At the r2SCAN with spin–orbit coupling level, electron carriers in CdKSb [P4/nmm] (remark: The undoped crystal's own electrons and holes change the coefficient by 10 μV/K or more up to 10¹⁹ per cm³ at 300 K, up to 10²⁰ at 600 K and up to 10²⁰ at 900 K, and the second set's often at heavier doping and lower temperature too. Those values hang on the gap, and on giving electrons and holes the same relaxation time. r2SCAN usually makes a gap too narrow. HSE06 gives these bands a gap of 0.14 eV) shows a thermoelectric power at 300 K and a carrier density of 1e+18 cm⁻³ of -40 μV/K, a thermoelectric power at 300 K and a carrier density of 1e+19 cm⁻³ of -54 μV/K and a thermoelectric power at 300 K and a carrier density of 1e+20 cm⁻³ of -47 μV/K. At the r²SCAN level, L12 CuPd<sub>3</sub> shows a Raman efficiency of the strongest peak of 0 ×10⁻⁹ per cm per sr and a summed Raman efficiency ΣS_i (all peaks) of 0 ×10⁻⁹ per cm per sr. According to r2SCAN+rVV10 and r2SCAN, WAg<sub>2</sub>S<sub>4</sub> [P-42m] has a frequency of the strongest Raman-active phonon of 226 1/cm, a percentage share of the strongest Raman line in the spectrum's area of 33, a Raman efficiency of the strongest peak of 1500 ×10⁻⁹ per cm per sr, a summed Raman efficiency ΣS_i (all peaks) of 4500 ×10⁻⁹ per cm per sr and a Tr(ε<sub>∞</sub>)/3 of 4.98. At the r²SCAN level, HfDy<sub>2</sub>S<sub>5</sub> [Pnma] (T = 600 K) shows a κ<sub>lat</sub> (a axis) of 1.4 W/m·K, a lattice contribution to the b-axis thermal conductivity of 1.9 W/m·K and a lattice thermal conductivity κ<sub>l</sub> in the c direction of 1.8 W/m·K. According to r2SCAN+U, FeOF [Pnma] (T = 300 K) has a κ<sub>lat</sub> (a axis) of 5.2 W/m·K, a lattice contribution to the b-axis thermal conductivity of 11 W/m·K and a lattice thermal conductivity κ<sub>l</sub> in the c direction of 6.3 W/m·K. According to r2SCAN with spin–orbit coupling, Ho2Mo2C3 [C2/m] (remark: The undoped crystal's own electrons and holes change the coefficient by 10 μV/K or more up to 10²¹ per cm³ at 300 K, up to 10²¹ at 600 K and up to 10²¹ at 900 K, and the second set's often at heavier doping and lower temperature too. Those values, of which some even have their sign reversed, hang on the overlap, and on giving electrons and holes the same relaxation time. r2SCAN can close a real gap) has an intrinsic conductivity per unit relaxation time (σ/τ) along the best-conducting principal axis at T = 300 K of 230 ×10¹⁸ per Ω m s, an intrinsic conductivity per unit relaxation time (σ/τ) along the best-conducting principal axis at T = 600 K of 240 ×10¹⁸ per Ω m s, an intrinsic conductivity per unit relaxation time (σ/τ) along the best-conducting principal axis at T = 900 K of 250 ×10¹⁸ per Ω m s, a second-highest principal conductivity over scattering time at 300 K without doping of 170 ×10¹⁸ per Ω m s, a second-highest principal conductivity over scattering time at 600 K without doping of 170 ×10¹⁸ per Ω m s and a second-highest principal conductivity over scattering time at 900 K without doping of 170 ×10¹⁸ per Ω m s. According to r2SCAN+rVV10, KSrPS4 [Pnma] has a mean K on-site force constant of 22 N/m, a mean Sr on-site force constant of 76 N/m, a mean P on-site force constant of 388 N/m and a mean S on-site force constant of 141 N/m. According to r²SCAN, BaNH<sub>11</sub>B<sub>2</sub> [Pnma] has an rms vibrational amplitude of barium along a single axis at T = 0 K of 0.045 Å, an rms vibrational amplitude of boron along a single axis at T = 0 K of 0.082 Å, an rms vibrational amplitude of nitrogen along a single axis at T = 0 K of 0.088 Å and an rms vibrational amplitude of hydrogen along a single axis at T = 0 K of 0.172 Å. According to r²SCAN, PdRu<sub>2</sub>Sc<sub>3</sub> [P4/mmm] has a ħΩ_p of 4.8 eV, a r.m.s. band velocity at the Fermi level of 0.63 ×10⁶ m/s, a logarithmic average phonon frequency ω<sub>log</sub> of 18 meV, a λ-weighted rms phonon frequency √⟨ω²⟩ of 22 meV, a λ⟨ω²⟩ of 78 meV² and a median phonon energy weighted by α²F(ω)/ω of 20 meV. According to r2SCAN+rVV10, Sr2OTe [P4/nmm] (at 300 K) has a cubic anharmonicity of the forces at classical thermal amplitudes as a percentage of the harmonic term of 18, a four-phonon percentage of the total scattering rate of heat-carrying phonons of 14 and an off-diagonal contribution to lattice thermal conductivity in percent of 3. According to r²SCAN, TiAs [P6<sub>3</sub>/mmc] (remark: without LO-TO splitting) has an ω<sub>max</sub>(Γ) of 305 1/cm. At the r²SCAN level, SnHfO<sub>4</sub> [I4<sub>1</sub>md] shows an rms vibrational amplitude of hafnium along a single axis at T = 0 K of 0.028 Å, an rms vibrational amplitude of tin along a single axis at T = 0 K of 0.029 Å and an rms vibrational amplitude of oxygen along a single axis at T = 0 K of 0.054 Å. At the r²SCAN level, YAM (Al<sub>2</sub>Y<sub>4</sub>O<sub>9</sub>) (T = 300 K) shows a median heat-carrier MFP of 51 nm, a median velocity of the phonons responsible for heat conduction of 3.6 km s⁻¹ and a median lifetime of the phonons responsible for heat conduction of 12 ps. At the r2SCAN with spin–orbit coupling level, holes in CsCa(N3)3·H2O [P-1] (remark: The holes are so heavy that they may hop rather than move in bands, which the calculation assumes) shows a thermoelectric power at 900 K and a carrier density of 1e+18 cm⁻³ of 838 μV/K, a thermoelectric power at 900 K and a carrier density of 1e+19 cm⁻³ of 639 μV/K, a thermoelectric power at 900 K and a carrier density of 1e+20 cm⁻³ of 441 μV/K and a thermoelectric power at 900 K and a carrier density of 1e+21 cm⁻³ of 247 μV/K. At the r²SCAN level, HfZr4C5 [I4/mmm] shows a resistivity ρ<sub>a</sub> at T = 300 K of 19 μΩ-cm and a resistivity parallel to c at 300 K of 18 μΩ-cm. According to r²SCAN, SnMgF<sub>6</sub> [R-3] has a Frohlich constant for electrons of 3.77, an electron polaron binding energy E<sub>p</sub> of 218 meV, an electron polaron effective mass of 1.6 m_e and an average energy of the polar longitudinal-optic modes of 55 meV.